Calculations on the reaction Zr* + F* + Si(CH3)3(OCH3)(g) → Zr(OCH3)* + SiF(CH3)3(g) at a top Zr atom (originally bonded to 6 F) on amorphous ZrF4 model (periodic surface cell, 1.39 nm² in area) with HSE06-D3(BJ)//r²SCAN+rVV10 (remark: not checked against measurements; one site of one small amorphous model) yield a reaction energy of the ligand's uptake of -0.53 eV.
With ωB97M-V//r²SCAN+rVV10, we obtain for the reaction AlCl3* + THF(g) → AlCl3(THF)* at a top Al atom (originally bonded to 3 O) on bare α-Al2O3(0001) (1.37 nm² cell) (remark: not checked against measurements; a state may be metastable) a reaction energy of the ligand's uptake of 1.27 eV.
With rev-vdW-DF2//r²SCAN+rVV10, we obtain for the reaction Al* + en(g) → Al(en)* (en = ethylenediamine) at the added Al atom (originally bonded to 5 F) on α-AlF3(01-12) plus one AlF3 unit (periodic surface cell, 1.92 nm² in area) (remark: not checked against measurements) a reaction energy of the ligand's uptake of -2.92 eV.
With RPBE//r²SCAN+rVV10, we obtain for the reaction Hf(NMe2)2* + F* + HNMe2(g) → Hf(NMe2)3* + HF(g) at a top Hf atom (originally bonded to 6 F; already out on the surface, 6.3 Å from its lattice site) on fluorinated monoclinic HfO2(-111), with 18.3 F per nm² (in a rebuilt form of the surface, 1.31 nm² cell) (remark: not checked against measurements; includes a rearrangement of the surface; the last uptake includes an O atom's return to its site; the surface has many rebuilt forms, and lower ones may exist; the surface is metastable, as it has a lower form) a reaction energy of the ligand's uptake of 0.90 eV.